According to r²SCAN+D3(BJ), ZnS₂C₂O₆F₆ (space group R3̄) has a cell volume per atom of 12.6 Å³/atom.
At the DFT (PBEsol) level, WCo₂Ni (space group P4/mmm) shows a cell volume per atom of 11.3 Å³/atom.
At the DFT (r2SCAN) level, ZrIrCu (space group Cmcm) shows a cell volume per atom of 16.4 Å³/atom.
According to PET-OMat-S (machine-learned potential), Y₆In₅Ga (space group Cmmm) has a cell volume per atom of 26.0 Å³/atom.